First-principles data

pristine rutile TiO2(110), top Ti atom (originally bonded to 5 O) carrying 4 SCH3 (the surface has 4 H on its O atoms), surface area of 1.15 nm² per cell by r2SCAN+rVV10 (remark: a state may be metastable; sensitive to the slab's thickness) => Bader charge of the Ti atom 1.96 e, net Bader charge of all ligands -1.71 e, outward movement of the Ti atom 2.65 Å, shortest Ti–surface bond length 2.05 Å, number of unbroken bonds between the Ti atom and the surface 3